Calculated properties

Compound & Symmetry & Case & measured & Method & Remark & Result \\
\hline
P3 Y2 Zr1 & I4/mmm & +0.5% biaxial strain in the (001) plane & - & DFT (r2SCAN) & - & perpendicular strain ε⊥ along the (001) normal -0.127 % \\
As1 Lu2 O8 V1 & I-4m2 & - & - & DFT (r2SCAN) & - & CBM effective mass 2.17 mₑ \\
Al3 As2 Ga1 P1 Sb1 & Pm & - & - & DFT (r2SCAN) & - & CBM effective mass 0.11 mₑ \\
Cd2 Hg2 Se3 Te1 & Pm & - & - & DFT (r2SCAN) & - & frequency of the lowest Γ-point optical mode (negative values denote imaginary frequencies) 18.01 cm^-1 \\
Ag1 Co1 Ir1 Ni1 & Pmm2 & - & - & DFT (r2SCAN) & doubtful & frequency of the lowest Γ-point optical mode (negative values denote imaginary frequencies) 81.84 cm^-1 \\
Cd3Hg2S5 & R3m & -1% uniaxial strain along [0001] & - & Stillinger-Weber (force field) & - & frequency of the lowest Γ-point optical mode (negative values denote imaginary frequencies) 40.71 cm^-1 \\
Al3 As1 P1 Sb1 & C2221 & - & - & hybrid DFT (HSE06) & - & ΔHf -0.52 eV/atom \\
Al2 Rh1 Ru2 Ti1 & Cmmm & - & - & PET-OMat-S (machine-learned potential) & - & volume 13.9 Å3/atom \\
Hf2Ti4CN5 & P3m1 & - & - & DFT (PBEsol) & - & bulk modulus K 282 GPa \\
As1 In5 P4 & I-4 & - & - & TASK & - & hole effective mass (harmonic mean over directions) 0.192 mₑ \\
N2 Nb1 Y1 & P63/mmc & - & - & HISS & - & c33 583.4 GPa; c44 187.3 GPa; Poisson's ratio (Hill) 0.218; isotropic aggregate VP 8.419 km/s; polycrystalline transverse sound velocity 5.056 km/s; ΘD (elastic) 729.3 K \\
In4Al3NP6 & R3m & - & - & HISS & - & CBM effective mass 0.24 mₑ \\
HfTa4Mo & P-1 & - & - & PET-MAD-S 1.6 (machine-learned potential) & - & highest zone-center phonon frequency of the computed cell 198.7 cm^-1 \\
H1 Li1 S1 & Ama2 & on the lattice of LiHSe & - & DFT (PBEsol) & without LO-TO splitting & highest optical phonon frequency at Γ 2550 cm^-1 \\
Ge1 N4 Si1 Sr2 & I-4 & - & - & optB88-vdW & - & CBM effective mass 0.34 mₑ \\
L12 CrNi3 & - & -2% uniaxial strain along [001] & - & SevenNet-l3i5 (machine-learned potential) & without LO-TO splitting & highest optical phonon frequency at Γ 289 cm^-1 \\
Ge1 Nb1 Si1 W1 & Pmm2 & - & - & vdW-DF-cx & - & computed band gap 0.00 eV \\
Mg2 Se5 Zn3 & R3m & - & - & PET-MAD-S 1.6 (machine-learned potential) & - & bulk modulus K 54 GPa \\
perovskite KZnF3 & Pm-3m & at 20 GPa & KZnF3 (Pm-3m) at ambient pressure: refractive index 1.53 (at 589 nm) & HSE06+BSE & - & ground-state direct-exciton binding energy 1.874 eV; first bright exciton energy EX 8.411 eV; n_BSE(589 nm) 1.568 \\
H1 P1 Ti1 & F-43m & - & - & DFT (PBEsol) & - & ΔHf -0.17 eV/atom \\
V1 W1 & Fd-3m & - & - & optPBE-vdW & without LO-TO splitting & highest optical phonon frequency at Γ 279 cm^-1 \\
In5 Ni4 Sn3 & P-43m & - & - & MACE-MPA-0 (machine-learned potential) & - & ΔHf -0.18 eV/atom \\
Al1 In5 N3 P3 & P3m1 & +1.8% shear strain between [0001] and [1-100] & - & DFT (r2SCAN) & without LO-TO splitting & highest optical phonon frequency at Γ 699 cm^-1 \\
As1 Au1 S2 & Cm & - & - & DFT-LDA & doubtful: it includes the strain energy of another functional's geometry & ΔHf 0.02 eV/atom \\